Calculated properties

orthorhombic V2MoPb (Ama2, orthorhombic); WC (remark: doubtful: it includes the strain energy of another functional's geometry); E_form: 0.3 eV per atom
rhombohedral Ca3Sc4O9 (R3, rhombohedral); HSE06 (remark: doubtful: it includes the strain energy of another functional's geometry); E_form: -3.4 eV per atom
Ru2Ge (P-62m); r²SCAN; B0: 242 GPa
trigonal MgYRh2Sn2 (P-3m1, trigonal); r2SCAN+SOC; E_form: -0.7 eV per atom
Mn4Fe3Ni (Fmmm); PBEsol+DMFT; highest long-lived on-site d-electron moment in the paramagnetic (PM) phase: 1.859 μ_B; largest instantaneous d-shell magnetic moment: 2.640 μ_B
orthorhombic Zr10Cu4InGa (Cmmm, orthorhombic), at 10 gigapascals; r²SCAN; average volume per atom: 18 A^3/atom
tetragonal MnNiP (P4/nmm, tetragonal); r2SCAN+rVV10; average DOS within approximately ±0.2 eV of the Fermi level: 0.707 states/eV per atom; spin polarisation near the Fermi level: 5.13 %; maximum spin magnetic moment on a single atom: 3.421 μ_B
1T-HfTe2; LDA; average DOS within approximately ±0.2 eV of the Fermi level: 0.285 states/eV per atom; average Fermi velocity: 4.241 10⁵ m/s
GdPdGe (P-62m); PBEsol (remark: without LO-TO splitting); highest optical phonon frequency at Γ: 197 cm-1
rhombohedral KReBr6 (R-3, rhombohedral); r²SCAN; average volume per atom: 33 A^3/atom
Mo2Ta2S3Te5 (P3m1); r2SCAN+rVV10; crystal density: 7.647 g/cm^3; mean nearest-neighbour distance: 2.608 angstrom; a-axis lattice constant: 3.466 angstrom; unit-cell parameter c: 26.89 angstrom
Mg2Ti2Ir2InAl (P-4m2); MVS; strong optical absorption onset E_onset at 10 μm⁻¹: 1.616 eV; reflectance R at λ = 589 nm: 57.46 %; index of refraction at 589 nm: 5.829; extinction coefficient κ (λ = 589 nm): 2.858; index of refraction at 193 nm: 1.508; extinction coefficient κ (λ = 193 nm): 2.312
tetragonal LiCa2RuO6 (I4/m, tetragonal), +1.6% [110] uniaxial strain; PBEsol; average volume per atom: 11 A^3/atom
orthorhombic Lu2ZnNi2 (Immm, orthorhombic), -4.5% [100] uniaxial strain; r²SCAN; average volume per atom: 17 A^3/atom
rhombohedral Ta7Cu6 (R-3m, rhombohedral), ε_biax = +1.5% in the (0001) plane, all other strains zero; PET-MAD-S 1.6 (machine-learned potential); E_strained − E_unstrained: 8.669 meV per atom; direction-averaged in-plane stress σip (positive for tension): 5.960 GPa
orthorhombic Co2N (Pnnm, orthorhombic); r²SCAN; B0: 274 GPa